Computed values

## orthorhombic Be3TeS2 in Cmc21, #36, (010) facet
r2SCAN+rVV10 results
surface formation energy: 0.63 J m⁻²

## CuZnSe2 in R3m
r2SCAN results
calculated density: 5.57 g/cm³
decomposition energy (negative if stable): 24 meV/atom
crystal binding energy relative to isolated atoms: 3.11 eV/atom
DOS at the Fermi level: 0.50 per eV per atom